Calculated properties

Within r2SCAN+rVV10 with HSE06 band edges, O on S's site in Nb2PS10 in P21212 (site 4c at 0.19 0.72 0.07, in the growth that favours it most) is found to have a defect formation energy ΔH$_D$,q (q = 0, E$_F$ = E$_V$) of 0.60 eV, a defect formation energy ΔH$_D$,q (q = -1, E$_F$ = E$_V$) of 1.99 eV and a defect formation energy ΔH$_D$,q (q = -2, E$_F$ = E$_V$) of 3.17 eV. Within hybrid DFT (HSE06), a (001)-oriented surface of FeGa$_2$Se$_4$ in P$\bar{4}$2m (terminated by a half-occupied layer of Fe over 2 Se, from the bulk band edges) is found to have a conduction band minimum below the vacuum level of 4.77 eV. AgCu2AsS4 in I-42m was studied in DFT (r2SCAN), where its mean atomic volume equals 19.4 Å^3/atom. Within r2SCAN+U, the (001) surface of wolframite-type NiMoO4 in P2/c (ending in O over O, from the bulk band edges) is found to have an ionization potential (IP) of 8.21 eV. A (001)-oriented surface of AgCd$_2$GaTe$_4$ in I$\bar{4}$2m (terminated by a half-occupied layer of Cd over 2 Te) was studied in r2SCAN+rVV10, where its change in distance of the outermost Cd atoms from the slab midplane on relaxation equals -1.54 Å. Within DFT (r2SCAN), a (010)-oriented surface of Sc$_5$As$_2$Se in Pnma (terminated by As over Sc) is found to have a surface formation energy of 1.18 J m⁻². Within hybrid DFT (HSE06), interstitial Te in In$_2$TeSe$_4$ in I4/m is found to have a charge-state transition level (3+/4+) referenced to the VBM of 0.41 eV, a charge-state transition level (3+/4+) under the CBM of 1.64 eV, a charge-state transition level (2-/0) referenced to the VBM of 1.72 eV and a charge-state transition level (2-/0) under the CBM of 0.33 eV. Within DFT (r2SCAN), a (311)-oriented surface of half-Heusler ErPtSb (terminated by a half-occupied layer of Er over Sb, from the bulk band edges) (remark: 4f levels left out) is found to have a conduction band minimum below the vacuum level of 2.84 eV. Within r2SCAN with HSE06 band edges, a substitutional Al impurity at the Zr site in NASICON-type BaZr$_4$(PO$_4$)$_6$ (site 6c at 0 0 0.15) (remark: further charges may be stable) is found to have a charge-state transition level (-/0) referenced to the VBM of 1.72 eV and a charge-state transition level (-/0) under the CBM of 4.71 eV. A substitutional Mg impurity at the In site adjacent to a substitutional Mg impurity at the In site in zinc-blende InP was studied in hybrid DFT (HSE06) (remark: the host may rearrange around Mg_In–Mg_In(0)), where its E$_{bind}$ for (Mg$_{\mathrm{In}}$-Mg$_{\mathrm{In}}$)$^{0}$ from Mg$_{\mathrm{In}}^{-}$ + Mg$_{\mathrm{In}}^{-}$ + 2 h⁺ (positive means attraction) equals -0.10 eV. Within r2SCAN+rVV10, CrNbSe$_5$ in P2$_1$/m is found to have a magnetization M of 0.41 Bohr magnetons per atom. Within r2SCAN+U, a (010)-oriented surface of MnGa$_2$TeO$_8$ in Cmmm (terminated by 2 O over MnGa$_2$TeO$_4$, from the bulk band edges) is found to have an ionization potential (IP) of 7.90 eV. A (211)-oriented surface of skutterudite RhP$_3$ (terminated by a half-occupied layer of Rh over P) was studied in DFT (r2SCAN), where its WF equals 4.69 eV. Within DFT (r2SCAN), a (010)-oriented surface of FeUSe$_3$ in Cmcm (terminated by a half-occupied layer of Fe over Se, from the bulk band edges) is found to have an ionization potential (IP) of 5.68 eV. Within r2SCAN with HSE06 band edges, a substitutional Cl impurity at the S site in sulvanite Cu$_3$NbS$_4$ is found to have a no. of unpaired e⁻ (charge +1) of 0.00, a no. of unpaired e⁻ (charge 0) of 1 and a no. of unpaired e⁻ (charge -1) of 0.00. Within hybrid DFT (HSE06), a substitutional Ho impurity at the Zn site in ZnBeTe$_2$ in Pmn2$_1$ (remark: 4f levels left out) is found to have a charge-state transition level (-/+) referenced to the VBM of 2.03 eV, a charge-state transition level (-/+) under the CBM of 0.60 eV, a charge-state transition level (2-/-) referenced to the VBM of 2.56 eV and a charge-state transition level (2-/-) under the CBM of 0.06 eV.